DFT results

Crystal; Case; Functional; Remark; Result
GaMe3 adsorbed on amorphous HfO2 with 6.7 OH per nm²; non-dissociative adsorption, θ = 0.84 nm⁻²; RPA+rSE@PBEsol//r2SCAN+rVV10; "not checked against measurements; one small patch, and a learned potential made the glass"; adsorbate binding energy Eb (more negative = stronger binding) -1.09 eV
CuCl/Cu(111); -; r2SCAN+rVV10//rev-vdW-DF2; the same calculation in rev-vdW-DF2 missed its lab check; "adsorption energy ΔE_ads (exothermic negative) -2.93 eV; formation energy, ΔE_form, using solid Cu, HCl gas and H2 gas as references -0.47 eV"
H2O adsorbed on α-cristobalite SiO2(101) with 4.9 Cl per nm²; coverage 0.61 per nm², intact; rev-vdW-DF2//r2SCAN+rVV10; not checked against measurements; adsorbate binding energy Eb (more negative = stronger binding) -0.20 eV
HCHO adsorbed on Ru(0001); -; rev-vdW-DF2; this method missed its lab check; "adsorption energy ΔE_ads (exothermic negative) -1.39 eV; formation energy E_f with respect to gaseous CH4, H2O and H2 0.94 eV"
CH3I adsorbed on Si-terminated MnP-type RhSi(011) (axes b < a < c); -; RPBE//rev-vdW-DF2; the same calculation in rev-vdW-DF2 missed its lab check; "adsorption energy ΔE_ads (exothermic negative) -0.02 eV; formation energy E_f with respect to gaseous CH4, HI and H2 0.71 eV"
EtCOOH adsorbed on β-Si3N4(0001) with 6.0 NH2 and 6.0 NH per nm²; non-dissociative adsorption, θ = 0.67 nm⁻²; r2SCAN+rVV10; not checked against measurements; adsorbate binding energy Eb (more negative = stronger binding) -0.78 eV
adsorbed NH2 on clean anatase-TiO2(101); non-dissociative adsorption, θ = 0.86 nm⁻²; r2SCAN+rVV10; not checked against measurements; adsorbate binding energy Eb (more negative = stronger binding) -1.12 eV
H2O adsorbate on the silicon-terminated (111) face of TiSi2 in the C54 structure; -; r2SCAN+rVV10//rev-vdW-DF2; the same calculation in rev-vdW-DF2 missed its lab check; adsorption energy ΔE_ads (exothermic negative) -0.42 eV